Q: What does ωB97M-V//ωB97X-D3(BJ) give for the gas-phase reaction CF<sub>2</sub>I⁻ → CFI + F⁻ (remark: not checked against measurements)?
A: The E<sub>diss</sub> at 0 K is 3.36 eV.

Q: What does HSE06 ΔSCF give for an O atom (bonded to 1 Si at 1.60 Å and 1 Hf at 1.97 Å with an angle of 146°; 0.8 Å into the amorphous SiO2 from the SiO2/HfO2 interface nearest the channel's lower face) in a stack of HfO2/SiO2 on Si(001) (model 2) (remark: atoms' shifts narrowly missed their lab check; one small model of the interface)?
A: The O 1s CLS (ref. mean BE inside a-SiO<sub>2</sub> on the upper channel surface) is -1.70 eV.

Q: What does ωB97X-D3(BJ) give for the product complex for the gas-phase protonolysis reaction Co(CH<sub>2</sub>CHCH<sub>2</sub>)(CO)<sub>3</sub> + HCOOH → Co(HCOO)(CO)<sub>3</sub> + CH<sub>3</sub>CHCH<sub>2</sub> (singlet spin state)?
A: The relative entropy at 298 K and 1 bar (vs. separated reactants) is -163.6 J/(mol K) and the sum of Hirshfeld atomic charges Σq over the fragment from reactant 1 is 0.28 e.

Q: What does RPBE ΔSCF on r2SCAN+rVV10 geometries give for a C atom (bonded to H, O and C, and to 2 Mo of the surface) of intact adsorbed butanal on adsorbate-free Mo (110) facet (adsorbed at a surface density of 0.89 × 10¹⁴ per cm²) (remark: not checked against measurements)?
A: The core-level C 1s binding-energy shift (relative to C bonded to H, O and C in gaseous butanal, after adding the adsorbate-free surface's work function) is -3.48 eV.

Q: What does r2SCAN-D4//PBE0-D3(BJ) give for the gas-phase reaction Sc(vinyl)3 → Sc(vinyl)2 + vinyl (remark: not checked against measurements)?
A: The bond strength as the dissociation enthalpy at T = 298 K is 330.1 kJ mol⁻¹.

Task: estimate the harmonic transition-state theory on RPBE//rev-vdW-DF2 result for P2(a) → 2 P(a) over Ir(211).
Answer: log10 of the reverse rate constant in s⁻¹ at 300 °C, per site at unit coverages -0.4

Q: What does r2SCAN + a Boltzmann size-effect model give for alpha-MoSi2 in I4/mmm ((101) top surface, current in that plane and perpendicular to [010], single crystal with fully diffuse surfaces) (remark: not checked against measurements; its bulk resistivity comes from a calculation that missed its lab check)?
A: The ρ<sub>film</sub> (5 nm, 295 K) is 71.6 μΩ·cm, the ρ<sub>film</sub> (10 nm, 295 K) is 43.9 μΩ·cm and the ρ<sub>film</sub> (20 nm, 295 K) is 28.7 μΩ·cm.

Q: What does transition-state theory with Eckart tunneling on PW6B95-D3(BJ)//ωB97X-D3(BJ) give for the reaction RhH(CO)<sub>4</sub>(g) + Si<sub>2</sub>H<sub>6</sub>(g) → Rh(SiH<sub>3</sub>)(CO)<sub>4</sub>(g) + SiH<sub>4</sub>(g) (remark: not checked against measurements)?
A: The log10 of the high-pressure-limit rate constant (cm³ molecule⁻¹ s⁻¹) at 100 °C is -41.6, the log10 of the high-pressure-limit rate constant (cm³ molecule⁻¹ s⁻¹) at 200 °C is -35.9, the log10 of the high-pressure-limit rate constant (cm³ molecule⁻¹ s⁻¹) at 300 °C is -32.1 and the log10 of the high-pressure-limit rate constant (cm³ molecule⁻¹ s⁻¹) at 400 °C is -29.5.

Q: What does B2GP-PLYP-D3(BJ)//ωB97X-D3(BJ) give for the gas-phase dissociative ionization e⁻ + V(OH)4 → V(OH)3 + OH⁺ + 2 e⁻ (remark: not checked against measurements)?
A: The thermodynamic threshold (T = 0 K) is 16.93 eV.

Q: What does harmonic transition-state theory on rev-vdW-DF2 give for the decomposition of surface-bound CHCHCHC(CH)CHC to surface-bound CCHCHC(CH)CHC and hydrogen adatom on Rh(111) (remark: this method missed its lab check on barriers)?
A: The log₁₀ of the forward rate constant k<sub>f</sub> (s⁻¹) at 200 °C is 9.7, the log₁₀ of the forward rate constant k<sub>f</sub> (s⁻¹) at 300 °C is 10.4, the log₁₀ of the forward rate constant k<sub>f</sub> (s⁻¹) at 400 °C is 10.8 and the log10 of the reverse rate constant in s⁻¹ at 300 °C, per site at unit coverages is 8.2.

Q: What does r2SCAN-D4//ωB97X-D3(BJ) give for gaseous [ZnF2]2 (name: zinc difluoride dimer) (remark: this method's mean absolute error is over its lab check's limit)?
A: The vertical IE is 11.74 eV.

Q: What does LAK on r2SCAN geometries give for an H atom (of a hydroxyl; nearest O at 0.980 and 2.63 Å; its O has In at 2.18 Å (which has 6 O), In at 2.18 Å (6 O), In at 2.27 Å (6 O)) at interstitial H (charge -1; as a hydroxyl; nearest metals Zn at 2.3 Å, In at 2.5 Å, In at 2.6 Å, In at 2.6 Å and In at 2.8 Å) in amorphous In-Ga-Zn oxide (In:Ga:Zn = 4:1:1) (remark: such values missed their lab check, which had only other elements; a learned potential made the glass; it may ionize in a larger cell; metals trap two of the electrons, and in HSE06 such forms are almost never as stable as charge +1)?
A: The ²H C_Q is 0.257 MHz and the asymmetry parameter η of the electric field gradient tensor is 0.06.

Q: What does one-shot HSE06 on r2SCAN+rVV10 orbitals and geometries give for a free-standing TiO<sub>2</sub>(100) thin film (rutile, P42/mnm, 6 cation layers) (without adsorbed species) (remark: this method missed its lab check; the k-mesh can miss a band edge)?
A: The average bulk-referenced IP of the two surfaces is 8.37 eV.

Q: What does r2SCAN meta-GGA give for the complex formed by F incorporated on the O sublattice and Mg incorporated on the Si sublattice in alpha-quartz silica in P3<sub>2</sub>21, no. 154 (charge -1, atom: Mg with 3 O at 1.84 to 1.86 Å and 1 F at 2.04 Å, part of the defect)?
A: The Mg Bader charge q (ground state) is 1.67 e.

Q: What does r2SCAN meta-GGA give for the 12 Ga atoms in amorphous Ga-Zn-O with Ga:Zn = 1:5 (quenched structure 2, no defects) (remark: not checked against measurements; a learned potential made the glass)?
A: The initial-state Ga 1s core-electron binding energy (CEBE) relative to the mean of all Ga atoms, averaged across the 12 with bonds to 4 O is 0.00 eV.

Task: estimate the DFT (PBEsol) result for wurtzite Al<sub>0.75</sub>Sc<sub>0.25</sub>N doped with 16.7% Y on the cation sites ((0001) thin film under +2% biaxial strain, one quasirandom Al<sub>28</sub>Sc<sub>12</sub>Y<sub>8</sub>N<sub>48</sub> supercell, monodomain state) (remark: not checked against measurements).
Answer: e33 3.42 C/m2, e31 -0.77 C/m2, e15 -0.17 C/m2 and substrate-clamped piezoelectric coefficient (e<sub>31</sub>,f) -3.72 C/m2